[rev-vdW-DF2] the reaction Al(CH3)2(Cp)* → Al(CH3)2* + (Cp)* on Al/Ru-terminated RuAl(110) (remark: further bonds break past the saddle): TS Al···C distance (bond cleavage) = 2.75 Å, abs(ν_imag) at the TS, rigid slab = 182 cm-1, transition-state net Bader charge of the adsorbate = -0.20 e, zero-point energy correction to the forward activation energy = -0.03 eV
[rev-vdW-DF2] reaction Al(CH3CH(CH2)CH3)* + H* → Al* + CH3CH(CH3)CH3* on Al/Cu-terminated η2-CuAl(001) (axes b < c < a): TS Al···C distance (bond cleavage) = 2.28 Å, dTS(C-H), forming bond = 1.54 Å, abs(ν_imag) at the TS, rigid slab = 1306 cm-1, transition-state net Bader charge of the adsorbate = -0.32 e, zero-point energy correction to the forward activation energy = -0.02 eV
[rev-vdW-DF2] the reaction Al(iPr-amd)(C2H5)* → Al(iPr-amd)* + C2H5* on Al/Cu-terminated θ-CuAl2(101), iPr-amd: N,N'-diisopropylacetamidinate: TS Al···C distance (bond cleavage) = 2.75 Å, abs(ν_imag) at the TS, rigid slab = 71 cm-1, transition-state net Bader charge of the adsorbate = 0.28 e, zero-point energy correction to the forward activation energy = -0.01 eV